DFT results

- LaAu (space group Cmcm), (010) surface, 22.7 Å film: GGA-PBEsol mean distance to the nearest neighbour 3.096 Å, distance between the film's outermost nuclei 20.08 Å, shortest distance between two atoms 3.027 Å
- Cu$_{3}$Co(1 1 0) slab (space group Pmmm, #47), 4.1 Å film: GGA-PBEsol mean distance to the nearest neighbour 2.411 Å, distance between the film's outermost nuclei 2.121 Å, shortest distance between two atoms 2.211 Å
- ScKO$_{2}$(11$\bar{2}$0) slab (space group R$\bar{3}$m, #166), 7.9 Å film: LDA mean distance to the nearest neighbour 2.166 Å, distance between the film's outermost nuclei 6.989 Å, shortest distance between two atoms 1.960 Å
- Mo$_{2}$ZrN$_{3}$(10$\bar{1}$0) slab (space group P6$_{3}$22, #182), 4.3 Å film: LDA mean distance to the nearest neighbour 2.052 Å, distance between the film's outermost nuclei 2.975 Å, shortest distance between two atoms 2.020 Å
- rock salt InP(0 0 1) slab, 8.3 Å film: GGA-PBE mean distance to the nearest neighbour 2.729 Å, distance between the film's outermost nuclei 5.586 Å, shortest distance between two atoms 2.689 Å
- Nb2VSn (space group Ama2), (010) surface, 7.3 Å film: GGA-PBE mean distance to the nearest neighbour 2.572 Å, distance between the film's outermost nuclei 7.278 Å, shortest distance between two atoms 2.397 Å
- rock-salt BaO (space group Fm-3m), (001) surface, 8.2 Å film: r²SCAN mean distance to the nearest neighbour 2.685 Å, distance between the film's outermost nuclei 5.465 Å, shortest distance between two atoms 2.638 Å
- PtReS$_{2}$Te$_{2}$(1 1 0) slab (space group Imm2, #44), 15.3 Å film: GGA-PBEsol mean distance to the nearest neighbour 2.430 Å, distance between the film's outermost nuclei 12.66 Å, shortest distance between two atoms 2.216 Å
- scheelite HfGeO$_{4}$(0 0 1) slab, 5.2 Å film: GGA-PBEsol mean distance to the nearest neighbour 1.831 Å, distance between the film's outermost nuclei 4.338 Å, shortest distance between two atoms 1.785 Å
- ScTaB2 (space group Pmn21), (100) surface, 9.4 Å film: GGA-PBEsol mean distance to the nearest neighbour 2.070 Å, distance between the film's outermost nuclei 8.268 Å, shortest distance between two atoms 1.736 Å
- TiHf$_{2}$S$_{6}$ (space group C2/m, #12), two-dimensional crystal, 2 layers: r²SCAN+D3(BJ) mean distance to the nearest neighbour 2.474 Å, height between the outermost atoms 8.768 Å, mean spacing of the layers 5.840 Å
- Cd2SSe (space group R3m), (11-20) surface, 6.3 Å film: GGA-PBEsol mean distance to the nearest neighbour 2.500 Å, distance between the film's outermost nuclei 4.664 Å, shortest distance between two atoms 2.447 Å
- InCu2Sb (space group P-6m2), (11-20) surface, 12.6 Å film: GGA-PBE mean distance to the nearest neighbour 2.608 Å, distance between the film's outermost nuclei 10.41 Å, shortest distance between two atoms 2.500 Å
- AlGa$_{2}$Sb$_{3}$(1 0 0) slab (space group Imm2, #44), 8.8 Å film: GGA-PBE mean distance to the nearest neighbour 2.681 Å, distance between the film's outermost nuclei 7.226 Å, shortest distance between two atoms 2.668 Å
- Al$_{2}$CS(11$\bar{2}$0) slab (space group R3m, #160), 3.5 Å film: GGA-PBE mean distance to the nearest neighbour 2.014 Å, distance between the film's outermost nuclei 2.373 Å, shortest distance between two atoms 1.925 Å
- Al$_{6}$Cu$_{2}$NiCo(11$\bar{2}$0) slab (space group P3m1, #156), 6.1 Å film: GGA-PBEsol mean distance to the nearest neighbour 2.394 Å, distance between the film's outermost nuclei 4.178 Å, shortest distance between two atoms 2.300 Å